Computed values

Pt3Ta (100) (Pmmn, no. 59), 9.1 Å thick by DFT-r2SCAN → mean NN distance 2.684 Å, vertical distance between the film's topmost and bottommost nuclei 6.972 Å, shortest interatomic distance 2.621 Å
ordered Cd0.6Zn0.4S0.4Se0.6 (010) (Cm, no. 8), 4.2 Å thick by DFT-PBE → mean NN distance 2.391 Å, vertical distance between the film's topmost and bottommost nuclei 3.251 Å, shortest interatomic distance 2.296 Å
YRbS2 (11-20) (R-3m, no. 166), 6.1 Å thick by DFT-r2SCAN → mean NN distance 2.818 Å, vertical distance between the film's topmost and bottommost nuclei 4.752 Å, shortest interatomic distance 2.589 Å
ordered InSe0.5S0.5 (P3m1, no. 156), freestanding sheet, 2L by PBE+D3(BJ) → mean NN distance 2.599 Å, thickness between the outermost atoms 13.39 Å, average interlayer spacing 8.019 Å
WMoTe4 (Cm), sheet, 2 layers by r2SCAN+D3(BJ) → mean NN distance 2.719 Å, thickness between the outermost atoms 10.70 Å, average interlayer spacing 7.106 Å
NiCoSi2 (001) (P2_1, no. 4), 4.4 Å thick by DFT-PBEsol → mean NN distance 2.270 Å, vertical distance between the film's topmost and bottommost nuclei 2.816 Å, shortest interatomic distance 2.248 Å
Ta2O5 (100) (Pmmn, no. 59), 9.7 Å thick by DFT-PBE → mean NN distance 1.915 Å, vertical distance between the film's topmost and bottommost nuclei 8.671 Å, shortest interatomic distance 1.863 Å
potarite (HgPd), (110) slab, 10.6 Å thick by DFT (LDA) → mean NN distance 2.766 Å, vertical distance between the film's topmost and bottommost nuclei 8.742 Å, shortest interatomic distance 2.699 Å
PbZrBr6 (P312), sheet, 2 layers by r2SCAN+D3(BJ) → mean NN distance 2.685 Å, thickness between the outermost atoms 9.432 Å, average interlayer spacing 6.327 Å
ordered AlP0.2As0.6Sb0.2 (010) (Cm, no. 8), 8.1 Å thick by DFT-r2SCAN → mean NN distance 2.417 Å, vertical distance between the film's topmost and bottommost nuclei 7.128 Å, shortest interatomic distance 2.317 Å
fcc Cu (001), 3.6 Å thick by DFT-r2SCAN → mean NN distance 2.460 Å, vertical distance between the film's topmost and bottommost nuclei 1.690 Å, shortest interatomic distance 2.460 Å
NbW2S4Se2 (Cm), sheet, 1 layer by PBE+D3(BJ) → mean NN distance 2.445 Å, thickness between the outermost atoms 3.306 Å, cell length a 3.265 Å, b-axis length 16.95 Å
Sn3SSe5 (P31m), sheet, 2 layers by r2SCAN+D3(BJ) → mean NN distance 2.655 Å, thickness between the outermost atoms 9.386 Å, average interlayer spacing 6.218 Å
HfZrTiN3 (Imm2), (010) surface, 8.9 Å film by DFT-PBEsol → mean NN distance 2.128 Å, vertical distance between the film's topmost and bottommost nuclei 6.781 Å, shortest interatomic distance 2.040 Å
NiPtSi2 (010) (Pmc2_1, no. 26), 11.7 Å thick by DFT-PBE → mean NN distance 2.335 Å, vertical distance between the film's topmost and bottommost nuclei 10.41 Å, shortest interatomic distance 2.285 Å
trigonal Te (0001), 7.9 Å thick by DFT-PBE (remark: doubtful) → mean NN distance 2.785 Å, shortest interatomic distance 2.785 Å